Within PBEsol on HSE06 geometries, the (C_Si–Zn_Si) defect complex in Si-I (charge 0, spin 1, about C3v symmetry, nucleus: Si with 4 Si at 2.36 to 2.37 Å, 3.85 Å from the atom with the most spin, mean of 3 alike) is found to have a ∫(ρ↑ − ρ↓) dV over the atom's Voronoi cell of 0.021 electrons.